Computed values

Within PBE, YSi2NbO8 in I-4 (-1.2% biaxial strain in the (001) plane) is found to have a lattice parameter a of 4.713 Å, a c lattice constant of 10.90 Å, a density of 5.018 g/cm³, an average nearest-neighbor distance of 1.745 Å, a shortest O nearest-neighbour distance of 1.663 Å and a largest O–ligand distance in the first coordination shell of 1.675 Å. Within PBEsol, Co3Ag3Al2 in Fmmm is found to have a density of 8.567 g/cm³, an average nearest-neighbor distance of 2.650 Å, a lattice parameter a of 7.496 Å, a cell length b of 7.497 Å, a c lattice constant of 7.648 Å and a mean distance between the silver site and the 12 closest atoms of 2.668 Å. InSbSe2Te in R3m was studied in LDA, where its elastic constant C33 equals 43.82 GPa, its elastic constant C44 equals 10.15 GPa and its Voigt-Reuss-Hill Poisson ratio ν_VRH equals 0.338. Within PBEsol, ScNbC2 in R-3m (-1% biaxial strain in the (11-20) plane) is found to have a c lattice constant of 15.62 Å, a density of 5.938 g/cm³, an average nearest-neighbor distance of 2.215 Å, a shortest Sc nearest-neighbour distance of 2.273 Å, a largest Sc–ligand distance in the first coordination shell of 2.291 Å and a lattice strain Δd/d_0 of the (11-20) planes of 0.551 %.